Simulation summary

LiTiSi2O6 (C2/c) by r2SCAN+U => net moment 0.10 μB/atom
VI2·2H2O (P-1) by r2SCAN+U+rVV10 => net moment 0.00 μB/atom
o-Mo₉Se₁₁ by r²SCAN => net moment 0.00 μB/atom
CuRuO₄ (#30) by r2SCAN+U => net moment 0.00 μB/atom
LiCeI₄ (#10) by r2SCAN+rVV10 => net moment 0.17 μB/atom
MnCrTeO₆ (#15) by r2SCAN+U => net moment 0.78 μB/atom
Ti6VTe2 (P-62m) by r²SCAN => net moment 0.33 μB/atom
Ta₃V₃Sn₂ (#25) by r²SCAN => net moment 0.00 μB/atom
EuAsO2Br (P21/m) by r²SCAN => net moment 1.40 μB/atom
Ba₁₀Y₅Cu₁₅O₃₃ (#2) by r²SCAN => net moment 0.00 μB/atom
FeNi₂ZnN (#123) by r²SCAN => net moment 0.00 μB/atom
Cr₃N₂ (#167) by r²SCAN => net moment 0.42 μB/atom
CeSi₅ (#71) by r²SCAN => net moment 0.04 μB/atom
Sr2MnPd4Ge3 (P-4m2) by r²SCAN => net moment 0.00 μB/atom
Sc₂Mn₅AlB₂ (#127) by r²SCAN => net moment 1.22 μB/atom
Tl₂MoI₂Cl₄ (#12) by r2SCAN+U+rVV10 => net moment 0.00 μB/atom
Zr5FeZn4 (P4/mmm) by r²SCAN => net moment 0.00 μB/atom
Ti₃CrCo₂ (#65) by r²SCAN => net moment 0.36 μB/atom
Ti₂V₄Fe₃C₃ (#15) by r²SCAN => net moment 0.44 μB/atom
Ta4Co2N (Fd-3m) by r²SCAN => net moment 0.43 μB/atom
Ti₆Be₂₃ (#225) by r²SCAN => net moment 0.10 μB/atom
UAuGa (#194) by r²SCAN => net moment 0.00 μB/atom
La6Ge2C (P21/c) by r²SCAN => net moment 0.42 μB/atom
Y₂MnPt₉ (#123) by r²SCAN => net moment 0.41 μB/atom
Rb₂PbMnI₆ (#148) by r2SCAN+U+rVV10 => net moment 0.00 μB/atom
Zr₃NiCu₂ (#65) by r²SCAN => net moment 0.00 μB/atom
europium(II) tetraborate (EuB₄O₇) (#31) by r²SCAN => net moment 0.58 μB/atom
HfTi₂InN (#123) by r²SCAN => net moment 0.00 μB/atom
stibivanite-2O (VSb₂O₅) by r2SCAN+U => net moment 0.00 μB/atom
Ti3Te (Pm-3m) by r²SCAN => net moment 0.00 μB/atom
La4AgZn3 (P4/mmm) by r²SCAN => net moment 0.05 μB/atom
RbMnW₂O₈ (#12) by r2SCAN+U => net moment 0.00 μB/atom